Computed values

Task: estimate the r2SCAN result for AlGa6Sc5 (Immm).
Answer: nearest-neighbour Sc–Ga distance 2.82 Å and nearest-neighbour Sc–Al distance 2.85 Å

Q: What does r2SCAN give for U2ScNa3S6 (C2/m)?
A: The nearest-neighbour Sc–S distance is 2.65 Å, the nearest-neighbour U–S distance is 2.80 Å and the nearest-neighbour Na–S distance is 2.87 Å.

Task: estimate the r²SCAN+rVV10 result for Sn3Sb2As (I4/mmm).
Answer: nearest-neighbour Sn–As distance 2.83 Å and nearest-neighbour Sn–Sb distance 3.00 Å

Q: What does r2SCAN give for Rh8LaCa3 (R3m)?
A: The shortest Rh–Rh bond length is 2.66 Å, the nearest-neighbour Ca–Rh distance is 3.07 Å and the nearest-neighbour La–Rh distance is 3.13 Å.

Task: estimate the r²SCAN+rVV10 result for CsCmS2 (R-3m).
Answer: closest curium–sulfur separation 2.82 Å and nearest-neighbour Cs–S distance 3.48 Å

Q: What does r²SCAN+U give for ordered Sr0.75Ca0.25FeO3 (P4/mmm)?
A: The nearest-neighbour Fe–O distance is 1.91 Å, the nearest-neighbour Ca–O distance is 2.68 Å and the nearest-neighbour Sr–O distance is 2.70 Å.

Q: What does r2SCAN give for RuBiBa2O6 (Fm-3m)?
A: The nearest-neighbour Ru–O distance is 1.96 Å, the nearest-neighbour Bi–O distance is 2.28 Å and the nearest-neighbour Ba–O distance is 3.00 Å.

Task: estimate the r2SCAN result for SnGa4Zn4 (C2/m).
Answer: shortest Zn–Zn bond length 2.56 Å, shortest Ga–Ga bond length 2.58 Å and nearest-neighbour Zn–Sn distance 2.80 Å

Task: estimate the r2SCAN result for Sc2OSe2 (C2/m).
Answer: nearest-neighbour Sc–O distance 1.99 Å and nearest-neighbour Sc–Se distance 2.63 Å

Task: estimate the r²SCAN+rVV10 result for Pb3K2Cl8 (C2/m).
Answer: nearest-neighbour Pb–Cl distance 2.82 Å and nearest-neighbour K–Cl distance 3.10 Å

Task: estimate the r²SCAN+rVV10 result for Zr3CrTe8 (R-3m).
Answer: nearest-neighbour Cr–Te distance 2.78 Å and nearest-neighbour Zr–Te distance 2.89 Å

Task: estimate the r²SCAN+rVV10 result for Bi2KRb2Cl9 (P321).
Answer: nearest-neighbour Bi–Cl distance 2.58 Å, nearest-neighbour K–Cl distance 3.11 Å and nearest-neighbour Rb–Cl distance 3.43 Å

Q: What does r2SCAN give for CuRhLaCa (Amm2)?
A: The nearest-neighbour Rh–Cu distance is 2.61 Å, the nearest-neighbour La–Rh distance is 2.82 Å and the nearest-neighbour Ca–Cu distance is 2.92 Å.

Q: What does r²SCAN+rVV10 give for In2S3 (Imm2)?
A: The nearest-neighbour In–S distance is 2.39 Å.

Task: estimate the r2SCAN result for CaRb4F6 (R-3c).
Answer: nearest-neighbour Ca–F distance 2.25 Å and nearest-neighbour Rb–F distance 2.74 Å

Task: estimate the r2SCAN result for Ga4PdSr2Ge3 (P-4m2).
Answer: nearest-neighbour Ga–Ge distance 2.58 Å, nearest-neighbour Pd–Ga distance 2.59 Å and nearest-neighbour Sr–Pd distance 3.39 Å

Q: What does r2SCAN give for AuCuZr6 (Pm-3)?
A: The shortest Zr–Zr bond length is 2.72 Å, the nearest-neighbour Zr–Cu distance is 3.06 Å and the nearest-neighbour Zr–Au distance is 3.07 Å.

Task: estimate the r2SCAN result for Ca2AgAl (P4/mmm).
Answer: nearest-neighbour Ca–Ag distance 3.21 Å and nearest-neighbour Ca–Al distance 3.21 Å

Task: estimate the r²SCAN+U result for PuFrSbO6 (Imma).
Answer: nearest-neighbour Sb–O distance 1.96 Å, nearest-neighbour Pu–O distance 2.04 Å and nearest-neighbour Fr–O distance 3.26 Å

Task: estimate the r2SCAN result for GaCuRh2Y4 (P4/mmm).
Answer: nearest-neighbour Y–Cu distance 2.99 Å, nearest-neighbour Y–Rh distance 2.99 Å and nearest-neighbour Y–Ga distance 3.02 Å

Task: estimate the r2SCAN result for Cs2I4O11 (P6_3).
Answer: nearest-neighbour I–O distance 1.79 Å and nearest-neighbour Cs–O distance 3.18 Å

Task: estimate the r2SCAN result for CuPt2Zr (Pmmn).
Answer: nearest-neighbour Zr–Pt distance 2.74 Å and nearest-neighbour Pt–Cu distance 2.76 Å

Q: What does r²SCAN+rVV10 give for MnSb4Se7 (C2/m)?
A: The nearest-neighbour Mn–Se distance is 2.58 Å and the nearest-neighbour Sb–Se distance is 2.63 Å.

Task: estimate the r2SCAN result for InAgY (P-62m).
Answer: nearest-neighbour Ag–In distance 2.84 Å and nearest-neighbour Y–Ag distance 3.09 Å

Q: What does r2SCAN give for ScMoCr4 (F-43m)?
A: The shortest Cr–Cr bond length is 2.43 Å, the nearest-neighbour Mo–Cr distance is 2.86 Å and the nearest-neighbour Sc–Cr distance is 2.86 Å.

Q: What does r2SCAN give for Pt2FeMn (P4/mmm)?
A: The nearest-neighbour Fe–Pt distance is 2.67 Å and the nearest-neighbour Mn–Pt distance is 2.72 Å.

Task: estimate the r2SCAN result for AgIrCa3 (Fmmm).
Answer: shortest Ag–Ag bond length 2.65 Å and nearest-neighbour Ca–Ir distance 2.86 Å

Q: What does r2SCAN give for InAu2Ba (P6_3/mmc)?
A: The nearest-neighbour Au–In distance is 2.84 Å and the nearest-neighbour Ba–Au distance is 3.42 Å.

Q: What does r2SCAN give for Na2Cd3P4O14 (P-1)?
A: The nearest-neighbour P–O distance is 1.50 Å, the nearest-neighbour Cd–O distance is 2.27 Å and the nearest-neighbour Na–O distance is 2.30 Å.

Task: estimate the r2SCAN result for InRh4Mg2Sc (P4/mmm).
Answer: nearest-neighbour Mg–Rh distance 2.72 Å, nearest-neighbour Sc–Rh distance 2.72 Å and nearest-neighbour Rh–In distance 2.73 Å

Task: estimate the r2SCAN result for Y5CuSe4 (C2/m).
Answer: nearest-neighbour Y–Cu distance 2.75 Å and nearest-neighbour Y–Se distance 2.86 Å

Q: What does r2SCAN give for Ga2Co5Mn (I4/mmm)?
A: The shortest Co–Co bond length is 2.45 Å, the nearest-neighbour Mn–Co distance is 2.45 Å and the nearest-neighbour Co–Ga distance is 2.49 Å.